Simulation summary

With r²SCAN+rVV10, we obtain for Ga5As5H5IBr4 (Cm) a formation enthalpy of -0.40 eV atom⁻¹.
Calculations on lithium rhodium titanium oxide (LiRhTiO4) (Imma) with r2SCAN yield a bulk modulus B of 128 GPa.
With r²SCAN+rVV10, we obtain for the (001) surface of GeSiF6 (C2/c) a surface energy σ of 0.37 J/m^2.
With HSE06+D3, we obtain for indium(II) sulfide (R-3m) a total magnetic moment per atom of 0.00 μ_B/atom.
Calculations on calcium palladium oxide (Ca3PdO4) (Cmce) with HSE06 yield a theoretical smallest valence-to-conduction band separation at the same k-point of 3.10 eV and a theoretical fundamental gap including spin–orbit effects of 3.04 eV.
Calculations on thorium tin silicide (Th5SnSi2) (I4/mcm) with r2SCAN yield a density ρ of 9.90 g/cm^3, a cohesive energy (E_coh) of 5.87 eV atom⁻¹ and a DOS(E_F) of 0.843 per eV per atom.
With r2SCAN, we obtain for Fe7TaO12 (C2/m) a formation enthalpy of -1.81 eV atom⁻¹.
Calculations on B-Nb2O5 (C2/c) with r2SCAN yield a theoretical bandgap of 3.05 eV. In experiments on Nb2O5 (phase not stated), the band gap is 3.4 eV (n-type).